## a-SiO2 (4.1 F/nm²), etch step (*O)2SiF2 + CF2(g) → (*O)SiF2-CF2-*O (CF2 inserting into the Si-O back bond), at a site with one Si that starts bonded to F at 1.56, F at 1.58, O at 1.60 and O at 1.61 Å, whose 1.61 Å bond breaks, 1.45 nm² cell
rev-vdW-DF2//r2SCAN+rVV10 results
remark: r2SCAN+rVV10 missed its lab check on barriers; one patch of a glass that a learned potential made; one site of one small amorphous model; the surface is metastable, as it has a lower form
forward barrier from the adsorbed state: 0.48 eV
TS energy relative to isolated reactants: 0.25 eV
E_a,rev: 0.96 eV
overall energy barrier (largest rise from any state to a later one): 0.48 eV

## (2×1) Si(100) with one fluorine atom chemisorbed on each atom of the surface dimers, etch step (*Si)SiF3 + H2O(g) → *SiH + SiF3(OH)(g) (H2O breaking the last Si-Si back bond; once the site has reacted with 2 F2), 1.18 nm² cell
RPBE//r2SCAN+rVV10 results
remark: r2SCAN+rVV10 missed its lab check on barriers; a higher saddle may lie on the way; the saddle covers only a later part of the step
forward barrier from the adsorbed state: 0.32 eV
TS energy relative to isolated reactants: 0.44 eV
overall energy barrier (largest increase from any state to a subsequent one, including desorption): 0.44 eV